Simulation summary

With HISS, we obtain for a neutral Al_Ni center (site 1 of 2) in Ni2AgCuAl6 (P3m1, no. 156) (40-atom host supercell) a density of states within about 0.4 eV of the Fermi level of 0.190 states/eV per atom.

With r²SCAN, we obtain for the (10-10) surface of Na3Ba3As2Bi (P-62m) (7.1 Å film) a theoretical band gap of 0.46 eV.

With r2SCAN+rVV10+SOC, we obtain for a Pt_Ta center (site 1 of 2) in 4Hb-tantalum(IV) sulfide (1 in every 12 substituted) (remark: doubtful: it includes the strain energy of another functional's geometry) a substitution energy of 3.03 eV.

Calculations on Te substituting for Sb (site 5 of 5) in In7P2Sb5 (P1) (1 in 10) with TM (remark: doubtful: it includes the strain energy of another functional's geometry) yield a substitution energy of 0.03 eV.

Calculations on Sc6SeS5 (C2/m, no. 12) with BEEF-vdW yield a density of states within about 0.4 eV of the Fermi level of 0.547 states/eV per atom.

Calculations on a neutral Ag vacancy in Sc4Ag2ZnAl (R-3m) (32-atom cell, from the pure elements) with optPBE-vdW (remark: doubtful: it includes the strain energy of another functional's geometry) yield a formation energy of 1.34 eV.

Calculations on a (110) slab of Ag2Cu7 (I4/mmm, no. 139) (t_film = 7.7 Å) with r2SCAN+SOC yield a work function of 4.50 eV.

Calculations on the (311) surface of SmH2 (Fm-3m) (8.2 Å film) with GGA-PBEsol yield a net magnetic moment of 1.99 μB per atom.

With GGA-PBEsol, we obtain for a (11-20) slab of Ba2CaAu (R3m, no. 160) (t_film = 6.7 Å) a surface energy of 0.48 J/m².

With r²SCAN, we obtain for Cu3O (P-31m, no. 162) a theoretical band gap of 0.00 eV.

Calculations on a Zn_Cu center (next to 8 Al and 2 Ru) in RuIrCu2Al8 (P422, no. 89) (1 in every 8 substituted) with MS1 yield a density of states within about 0.4 eV of the Fermi level of 0.428 states/eV per atom.

Calculations on a Li_Zr center in CdI2-type zirconium ditelluride (1 in every 9 substituted) with LDA yield a density of states within about 0.4 eV of the Fermi level of 0.380 states/eV per atom.